Computed values

Formula, Space group, System, Method, Remark, Result, lab value
Ba₆SnNb₄O₁₈, R-3m, conduction electrons, HSE06 + spin-orbit coupling, -, maximum PF/τ at room temperature 22 ×10¹⁰ W/(m K² s); maximum PF/τ at 600 K 39 ×10¹⁰ W/(m K² s); maximum PF/τ at 900 K 47 ×10¹⁰ W/(m K² s), -
PtN₂, Pa-3, -, r²SCAN, -, platinum phonon band centre 213 cm⁻¹; nitrogen phonon band centre 705 cm⁻¹, -
CaMn₂Sb₂, P-3m1, at 300 kelvin, r2SCAN+rVV10, -, lattice heat conductivity 5.8 W/m·K; lattice thermal conductivity κ_l in the absence of isotopic disorder 5.8 W/m·K; lattice thermal conductivity κ_L for 100 nm grains 3.8 W/m·K; phonon thermal diffusivity 3.8 mm²/s; isochoric heat capacity per unit volume 1.53 MJ/(m³ K); anharmonic phonon line width in % of frequency (heat-capacity-weighted average) 0.98, -
LaTaN₃, Cm, -, r²SCAN, -, frequency of the highest polar LO mode 869 cm⁻¹, -
metanatrolite (Na₂Al₂Si₃O₁₀), C2, -, r²SCAN, without LO-TO splitting, maximum zone-center phonon frequency (no LO-TO splitting) 1104 cm⁻¹, -
ε-Co₃N, -, -, r²SCAN, without LO-TO splitting, maximum zone-center phonon frequency (no LO-TO splitting) 601 cm⁻¹, -
FeGa₃, P4₂/mnm, hole-type charge carriers, HSE06 + spin-orbit coupling, -, Seebeck coefficient α for a doping density of 1e+18/cm³ at room temperature 595 uV/K; Seebeck coefficient α for a doping density of 1e+19/cm³ at room temperature 397 uV/K; Seebeck coefficient α for a doping density of 1e+20/cm³ at room temperature 207 uV/K; Seebeck coefficient α for a doping density of 1e+21/cm³ at room temperature 64 uV/K, -
CuHg₂GaS₄, I-4, conduction electrons, r2SCAN + spin-orbit coupling, "The undoped crystal's own electrons and holes change the coefficient by 10 μV/K or more up to 10¹⁸ per cm³ at 600 K and up to 10¹⁹ at 900 K, and the second set's often at heavier doping and lower temperature too. Those values hang on the gap, and on giving electrons and holes the same relaxation time. r2SCAN usually makes a gap too narrow. HSE06 gives these bands a gap of 0.97 eV", maximum PF/τ at room temperature 0.76 ×10¹⁰ W/(m K² s); maximum PF/τ at 600 K 2.4 ×10¹⁰ W/(m K² s); maximum PF/τ at 900 K 5.0 ×10¹⁰ W/(m K² s), -
NaAlGe, P4/nmm, -, r²SCAN, -, root-mean-square displacement of Na along one axis at 0 K 0.074 Å; root-mean-square displacement of Al along one axis at 0 K 0.054 Å; root-mean-square displacement of Ge along one axis at 0 K 0.044 Å, -
ZnPtIrO₆, P-31c, -, r²SCAN, -, vibrational free energy at 50 K 70 meV atom⁻¹; vibrational free energy at 100 K 68 meV atom⁻¹; vibrational free energy at 200 K 59 meV atom⁻¹; vibrational free energy at 298 K 43 meV atom⁻¹; vibrational free energy at 600 K -42 meV atom⁻¹; vibrational free energy at 1000 K -209 meV atom⁻¹, -
La3AgSnS7, P63, -, r²SCAN, -, max. longitudinal piezo coefficient e 1.13 C/m2; highest longitudinal piezoelectric charge constant d 29.8 pC/N; largest shear piezoelectric modulus d 33.9 pC/N; absolute hydrostatic piezoelectric constant d_h 3.6 pC/N; maximum longitudinal g coefficient 146 mV m/N; highest thickness coupling coefficient k_t² 8.9 %, -
K₂Na(NH₂)₃, P4₂/m, conduction electrons, r2SCAN + spin-orbit coupling, -, Seebeck coefficient α for a doping density of 1e+18/cm³ at 900 K -546 uV/K; Seebeck coefficient α for a doping density of 1e+19/cm³ at 900 K -349 uV/K; Seebeck coefficient α for a doping density of 1e+20/cm³ at 900 K -166 uV/K, -
Fr₂AgCmCl₆, Fm-3m, -, r2SCAN+rVV10, -, average self-force constant of Fr 20 N/m; average self-force constant of Ag 41 N/m; average on-site force constant of Cm 166 N/m; average self-force constant of Cl 51 N/m, -
low-temperature monoclinic BaBiO₃, P2₁/c, -, r²SCAN, -, low-frequency dielectric constant 34.4, BaBiO3 (C2/m): static permittivity 30.4
CaMgSi₂O₆ diopside, -, at 300 kelvin, r²SCAN, -, "lattice thermal conductivity along the a axis 6.8 W/m·K; lattice contribution to the b-axis thermal conductivity 5.8 W/m·K; κ_L,c 10 W/m·K", "thermal conductivity 4.933 W/(m K) (diopside), thermal conductivity 4.95 W/(m K) (diopside, 298 K)"
beta-CuI, P6₃mc, -, r2SCAN+rVV10, -, average self-force constant of Cu 52 N/m; average self-force constant of I 97 N/m, -
Li₂TeO₄, P4₁22, at 300 kelvin, r²SCAN, -, phonon frequency below which 50% of the heat is carried 52 cm⁻¹; phonon frequency below which 90% of the heat is carried 109 cm⁻¹, -
BaSr₂WO₆, P2₁/c, -, r²SCAN, has imaginary modes, most imaginary phonon frequency -74 cm⁻¹; frequency of the highest phonon mode 789 cm⁻¹, -
tetragonal double perovskite Ba₂HoTaO₆, -, -, r²SCAN, -, frequency of the highest phonon mode 822 cm⁻¹; mean vibrational frequency 277 cm⁻¹; T_D derived from the average phonon frequency 531 K; width of the widest forbidden frequency range between phonon bands 98 cm⁻¹; zero-point energy 51.4 meV atom⁻¹; specific heat at constant volume at 298 K 0.290 J/g·K, -
B-Ta2O5, C2/c, -, r²SCAN, -, electron-phonon contribution to the band gap temperature coefficient at room temperature (fixed lattice) -0.56 meV/K; fixed-lattice el-ph contribution to ΔE_g(ZPR) -550 meV; constant-volume vibrational band-gap renormalisation at room temperature -652 meV, -
LiNbO3-type ZnSnO₃, R3c, -, r²SCAN, -, ⟨ε_static⟩ 15.2; mean polar optical phonon energy 63 meV; ⟨ħω_ph⟩ 43 meV, -
PrNiGe₃, Cmmm, -, r²SCAN, -, "a-axis plasma energy 4.6 eV; ħω_p,b 2.4 eV; plasma energy along the c axis 4.3 eV", -
V₂O₄(SO₄), Pnma, -, r2SCAN+rVV10, has imaginary modes, most imaginary phonon frequency -83 cm⁻¹; frequency of the highest phonon mode 1387 cm⁻¹, -
CaCoF₄, I4₁/a, -, r2SCAN+U, has imaginary modes, most imaginary phonon frequency -42 cm⁻¹; frequency of the highest phonon mode 515 cm⁻¹; zone-center wavenumber ν_LO of the highest longitudinal mode 515 cm⁻¹, -
MgZnSi₂P₄, I-4, at 300 kelvin, r²SCAN, -, lattice thermal conductivity along the a axis within a single 100 nm grain 7.1 W/m·K; intragrain lattice thermal conductivity along b for a grain size of 100 nm 7.1 W/m·K; intragranular κ_lat along the c axis (grain size 100 nm) 6.3 W/m·K, -
Cu₂CdSnTe₃S, Cm, -, r2SCAN + spin-orbit coupling, "The undoped crystal's own electrons and holes change the coefficient by 10 μV/K or more up to 10¹⁸ per cm³ at 300 K, up to 10¹⁹ at 600 K and up to 10²⁰ at 900 K, and the second set's often at heavier doping and lower temperature too. Those values, of which some even have their sign reversed, hang on the gap, and on giving electrons and holes the same relaxation time. r2SCAN usually makes a gap too narrow. HSE06 gives these bands a gap of 0.62 eV", "σ/τ in the direction of maximum conductivity at zero doping and T = 300 K 0.12 ×10¹⁸ per Ω m s; σ/τ in the direction of maximum conductivity at zero doping and T = 600 K 1.1 ×10¹⁸ per Ω m s; σ/τ in the direction of maximum conductivity at zero doping and T = 900 K 3.0 ×10¹⁸ per Ω m s; relaxation-time-normalized conductivity at room temperature (undoped, second-highest principal value) 0.090 ×10¹⁸ per Ω m s; relaxation-time-normalized conductivity at 600 K (undoped, second-highest principal value) 0.85 ×10¹⁸ per Ω m s; relaxation-time-normalized conductivity at 900 K (undoped, second-highest principal value) 2.3 ×10¹⁸ per Ω m s", -
KGd2CuS4, Cmcm, at 600 K, r²SCAN, -, cubic force at classical thermal amplitudes (% of harmonic) 29; % of heat-carrying phonon scattering from 4ph processes 21; coherences' conductivity κ_C as a percentage of total lattice thermal conductivity 14, -
CaCuO₂, Cmcm, -, r2SCAN and HSE06, -, high-frequency dielectric constant 4.23; ionic part of the relative permittivity 8.21; n 2.06; optical birefringence 0.440; sub-bandgap reflectance 0.120; electronic dipole polarizability 6.17 Å³ per formula unit, -
GdSI, Pmmn, -, HSE, -, high-frequency dielectric constant 4.42; n 2.10; optical birefringence 0.203; sub-bandgap reflectance 0.126; electronic dipole polarizability 13.3 Å³ per formula unit, -
HfZrGe₂O₈, I-4m2, at 600 kelvin, r²SCAN, -, median phonon mean free path for heat conduction 18 nm; thermal-conductivity-weighted median phonon group velocity 3.4 km s⁻¹; median heat-carrier lifetime 5.0 ps, -
La₃SbO₇, Cmcm, -, r²SCAN, -, frequency of the highest phonon mode 707 cm⁻¹; mean vibrational frequency 302 cm⁻¹; T_D derived from the average phonon frequency 579 K; width of the widest forbidden frequency range between phonon bands 14 cm⁻¹; zero-point energy 56.1 meV atom⁻¹; specific heat at constant volume at 298 K 0.345 J/g·K, -
GdBi₂O₄I, P4/mmm, at 300 kelvin, r²SCAN, -, phonon frequency at 50% of cumulative κ_lat (grain size 100 nm) 70 cm⁻¹; phonon frequency at 90% of cumulative κ_lat (grain size 100 nm) 291 cm⁻¹, -